Computed values

reaction Mo((CH3)3CN)2Cl2(g) + 3/4 (CH3)2NNH2(g) → Mo(s) + 5/2 CH3C(CH3)NH(g) + 3/4 CH3NCH2(g) + 1/4 CH3CN(g) + 2 HCl(g)
functional: rev-vdW-DF2
remark: this method missed its lab check, putting depositions too far uphill
ΔE_rxn (electronic): 3.12 eV
free energy change of the reaction at 200 °C, 1 bar of each gas: -0.16 eV
free energy change of the reaction at 300 °C, 1 bar of each gas: -0.76 eV
free energy change of the reaction at 400 °C, 1 bar of each gas: -1.35 eV